Relaxed structures from a DFT study of the reaction CH3CH2I* → C2H5* + I* on Ru(0001) precovered with 4.9 C2H5 per nm²

They can include metastable forms and reference structures, such as a clean host or a free molecule. Learned potentials proposed many of the starting structures, and made any amorphous part.

A slab (C10H25Ru64), relaxed in rev-vdW-DF2 with the first 32 atoms held:
99
Lattice="10.8425 0 0 -5.4212 9.3898 0 0 0 25" pbc="T T F"
Ru 0 1.565 6
Ru 2.711 1.565 6
Ru 5.421 1.565 6
Ru 8.132 1.565 6
Ru -1.355 3.912 6
Ru 1.355 3.912 6
Ru 4.066 3.912 6
Ru 6.777 3.912 6
Ru -2.711 6.26 6
Ru 0 6.26 6
Ru 2.711 6.26 6
Ru 5.421 6.26 6
Ru -4.066 8.607 6
Ru -1.355 8.607 6
Ru 1.355 8.607 6
Ru 4.066 8.607 6
Ru 1.355 0.783 8.138
Ru 4.066 0.783 8.138
Ru 6.777 0.783 8.138
Ru 9.487 0.783 8.138
Ru 0 3.13 8.138
Ru 2.711 3.13 8.138
Ru 5.421 3.13 8.138
Ru 8.132 3.13 8.138
Ru -1.355 5.477 8.138
Ru 1.355 5.477 8.138
Ru 4.066 5.477 8.138
Ru 6.777 5.477 8.138
Ru -2.711 7.825 8.138
Ru 0 7.825 8.138
Ru 2.711 7.825 8.138
Ru 5.421 7.825 8.138
Ru -4.08 8.596 10.248
Ru 8.116 1.549 10.26
Ru 0.014 1.575 10.266
Ru 2.71 1.58 10.276
Ru 5.437 1.553 10.267
Ru -1.332 3.918 10.263
Ru 1.366 3.904 10.253
Ru 4.066 3.912 10.283
Ru 6.778 3.908 10.278
Ru -2.697 6.248 10.278
Ru -0.009 6.245 10.255
Ru 2.729 6.263 10.271
Ru 5.415 6.258 10.273
Ru -1.357 8.597 10.273
Ru 1.374 8.609 10.258
Ru 4.07 8.595 10.256
Ru 1.353 0.779 12.334
Ru 4.053 0.792 12.309
Ru 9.475 0.791 12.31
Ru 2.692 3.141 12.324
Ru 8.157 3.148 12.295
Ru 1.373 5.47 12.331
Ru 4.078 5.483 12.332
Ru 6.754 5.474 12.323
Ru -2.755 7.819 12.316
Ru 0.02 7.835 12.313
Ru 6.707 0.84 12.389
Ru -0.048 3.067 12.373
Ru 5.392 3.105 12.36
Ru -1.407 5.498 12.395
Ru 2.651 7.768 12.37
Ru 5.433 7.84 12.381
C -1.099 2.321 14.112
C 1.484 7.083 14.062
C -4.276 8.571 14.091
H 1.385 0.317 14.2
H 9.416 1.2 14.184
H 1.278 5.945 14.205
H 0.422 7.523 14.194
C 6.031 1.711 14.27
H 5.722 2.827 14.278
H 8.754 2.842 14.293
H -3.233 8.121 14.254
H 3.997 0.825 14.489
C -1.69 5.767 14.527
H 6.938 5.627 14.563
H -1.531 6.836 14.747
H 6.964 1.767 14.86
H -0.838 5.234 14.979
C 4.952 0.969 15.06
C -3.004 5.318 15.156
H 0.661 1.933 15.348
H 7.764 4.228 15.274
C -0.265 2.523 15.39
H 3.166 6.944 15.436
C 2.203 7.467 15.367
C 5.801 8.268 15.393
H 2.398 8.549 15.402
H 4.852 8.818 15.413
H -0.133 9.359 15.367
H 0.033 3.573 15.506
H 5.566 7.198 15.469
H 4.644 1.53 15.962
H -3.16 5.77 16.155
H -0.826 2.224 16.294
H 1.598 7.195 16.252
H -4.452 8.558 16.282
